Simulation summary

ordered W$_{0.5}$Mo$_{0.5}$S$_{2}$ (space group Cmm2, orthorhombic), nanosheet, 4 layers; BEEF-vdW; conduction band minimum below the vacuum level: 4.47 eV
Cd$_{2}$ZnSe$_{3}$ (110) (space group Cmc2$_{1}$, orthorhombic), 4.1 Å film; HSE06; conduction band minimum below the vacuum level: 3.31 eV
TaWReS$_{6}$, Cl$_\text{S}$ (next to 1 Re and 2 W) in a sheet, 1 in 30; r²SCAN (remark: doubtful); conduction band minimum below the vacuum level: 4.55 eV
Be$_{2}$HgZnSe$_{4}$ (010) (space group Cm, monoclinic), 9.7 Å film; r²SCAN; conduction band minimum below the vacuum level: 3.78 eV
WTe2 (space group P-6m2), sheet, 1 layer; GAM; conduction band minimum below the vacuum level: 3.39 eV
BeSnSb$_{2}$, (110)-cut slab, about 11 Å thick (on the ordered crystal's own axes); HSE06; conduction band minimum below the vacuum level: 4.53 eV
Sc2CrF8 (space group C2/m), (110) surface, 10.2 Å film; HISS; conduction band minimum below the vacuum level: 2.99 eV
KZnP (space group P-6m2), (11-20) surface, 6.0 Å film; LDA; conduction band minimum below the vacuum level: 2.80 eV
LiN$_{3}$ (11$\bar{2}$0) (space group R$\bar{3}$m, rhombohedral), 8.1 Å film; r²SCAN; conduction band minimum below the vacuum level: 2.19 eV
Cs$_{2}$PdS$_{2}$ (010) (space group Cmc2$_{1}$, orthorhombic), 12.5 Å film; HSE06; conduction band minimum below the vacuum level: 1.61 eV
InBiSe$_{2}$ (11$\bar{2}$0) (space group R3m, rhombohedral), 6.3 Å film; HSEsol; conduction band minimum below the vacuum level: 3.73 eV
Cd$_{3}$Zn$_{2}$SeTe$_{4}$ (010) (space group Imm2, orthorhombic), 8.8 Å film; HSE06; conduction band minimum below the vacuum level: 3.66 eV